First-principles data

| compound | symmetry | method | remark | hole mass (harmonic mean over directions) [m_e] |
|---|---|---|---|---|
| Fr6Se2IBr | P-6m2 | DFT (r2SCAN) | doubtful | 3.873 |